Calculated properties

compound; space group; system; method; remark; result
Cu2 Ir3 Ni1; P4mm; -; LDA; doubtful: it includes the strain energy of another functional's geometry; ΔH_f 0.10 eV/atom
Cd1 F6 Ga1 In1; P312; -; r²SCAN; -; "unit cell dimension a 5.633 Å; c-axis lattice parameter 5.565 Å; crystallographic density D_x 4.462 g/cm^3; average nearest-neighbour interatomic distance 2.040 Å"
ordered Mg0.5Zn0.5O; C2/m; at 8 GPa; r²SCAN; -; mean atomic volume 9.1 Å³ per atom
Mn1 O8 Sb2 Sn1; Cmmm; -; GGA-PBEsol; not the ground state; "longitudinal sound speed in the polycrystalline material 6.442 km/s; polycrystalline shear wave velocity 3.302 km/s; θ_D from the mean sound velocity 482.2 K"
Co4 Cr3 Fe1; I4/mmm; -; PBEsol+SOC; doubtful; "electronic DOS in a window of about ±0.4 eV centered on the Fermi energy 1.150 states/eV per atom; largest atomic spin magnetic moment 1.671 Bohr magnetons; maximum absolute local orbital moment 0.038 Bohr magnetons"
Cd1 Cs2 H1 Sb1; P21/m; -; HSE; -; "computed minimum vertical band gap 2.077 eV; median of the optical transition energies 3.933 eV"
Co3 Ir1 Nb1 Ta1; R3m; -; HSE; -; net spin moment 1.08 μB/atom
Nb4CuTe8; F-43m; -; PET-OMat-S (machine-learned potential); -; bulk elastic modulus 59 GPa